DFT results

Formula & Space group & Functional & Remark & Result \\
\hline
Cd2BO3F & R-3c & PET-OMat-S (machine-learned potential) & - & average volume per atom 21.4 Å3/atom \\
rhombohedral ZnSb$_{2}$Te & R3m & r2SCAN+D3(BJ) & without LO-TO splitting & highest optical phonon frequency at Γ 203 cm^-1 \\